Calculated properties

[r2SCAN+rVV10] bromine-passivated Si(100)-2×1 surface with one bromine atom on each dimer atom, etch step F2(g) → F (on a further Br) + F (on the site's neighbour Br), with the surface's Si-Br parted (the first reaction of F2 near the Si-Si back bond of (*Si)2SiBr2; once the site has reacted with 1 Br2), 1.18 nm² cell (remark: not checked against measurements; includes the strain of a crowded layer; one ligand starts as a bridge to another atom): E_ads of the reactant (negative if bound) = -0.21 eV, product energy minus the sum of the isolated reactant energies = -1.98 eV
[rev-vdW-DF2//r2SCAN+rVV10] bare siloxane-terminated α-quartz SiO₂(0001), reaction ZrCl4 → ZrCl3* + Cl* (dissociative adsorption), 1.44 nm² cell (remark: not checked against measurements): E_ads before reaction (negative = bound) = -0.37 eV, ΔE from isolated reactants to the product in its lowest-energy configuration found = 2.99 eV
[r2SCAN+rVV10] Ge(111):H (1 H per top Ge), etch step (*Ge)Ge(OH)3 + H2O(g) → *GeH + Ge(OH)4(g) (H2O breaking the last Ge-Ge back bond), 1.25 nm² cell (remark: not checked against measurements): E_ads of the reactant (negative if bound) = -0.53 eV, relative energy of the separated products (separated reactants = 0) = 0.38 eV, ΔE_rxn from isolated reactants to adsorbed products (before desorption) = 0.10 eV, desorption energy of the gas-phase product = 0.29 eV
[HSE06-D3(BJ)//r2SCAN+rVV10 with a CCSD(T) cluster correction] β-Si₃N₄(0001) slab covered with 6.0 F/nm² and 6.0 NH/nm², etch step (*N)2(*NH)SiF + HF(g) → (*N)(*NH)SiF2 + *NH (HF breaking the Si-N back bond (to *N)), 1.50 nm² cell (remark: not checked against measurements): E_ads of the reactant (negative if bound) = -0.13 eV